Calculated properties

Formula & Symmetry & Theory & Remark & net spin moment [μB per atom] \\
\hline
MnSi$_2$Bi & P4/nmm & r2SCAN+rVV10 & - & 0.00 \\
Sn$_3$Cu$_2$SiN$_4$ & Cm & r2SCAN+rVV10 & - & 0.00 \\
GaSc & Cmcm & revTPSS & - & 0.00 \\
monoclinic Ag2TiNbS4 & P2_1/m & r2SCAN+rVV10 & - & 0.00 \\
BiScSnO5 & P21/m & r2SCAN+rVV10 & - & 0.00 \\
CoPdZrO6 & P312 & r2SCAN & - & 0.00 \\
Y$_4$O$_5$ & Pbca & r2SCAN & - & 0.00 \\
Cu2As2O7 & Fdd2 & r2SCAN+U+rVV10 & - & 0.00 \\
TiO & Pm$\bar{3}$m & r2SCAN & - & 0.20 \\
MoOBr$_3$ & P4$_2$nm & r2SCAN+U+rVV10 & the magnetic order is undecided & 0.20 \\
V3In2Sn5 & Cmce & r2SCAN & - & 0.00 \\
VRu2B & P21/c & r2SCAN & the magnetic order is undecided & 0.00 \\
YSi$_5$ & P2/m & r2SCAN & - & 0.00 \\
Hg9(AsO4)4 & R3c & r2SCAN+rVV10 & - & 0.00 \\
Nb5CuB3 & Cmcm & r2SCAN & - & 0.00 \\
Cr$_2$CoCuTe$_6$ & P3m1 & r2SCAN+rVV10 & the magnetic order is undecided & 0.55 \\
RuCr$_2$S$_5$ & P6$_3$/mmc & r2SCAN+rVV10 & the magnetic order is undecided & 0.00 \\
ZnY$_2$As$_2$Se & R$\bar{3}$m & r2SCAN+rVV10 & - & 0.00 \\
BAsO$_3$Se & P3$_1$ & r2SCAN+rVV10 & - & 0.00 \\
Ru2WO6 & P21/c & r2SCAN & - & 0.11 \\
Au$_2$MoO$_6$C & I$\bar{4}$c2 & r2SCAN+rVV10 & - & 0.00 \\
Ga3AlO6 & C2/m & r2SCAN & - & 0.00 \\
ordered Sn$_{0.6}$Ge$_{0.4}$ & R$\bar{3}$m & r2SCAN & - & 0.00 \\
L10 PtCr & P4/mmm & r2SCAN & - & 0.00 \\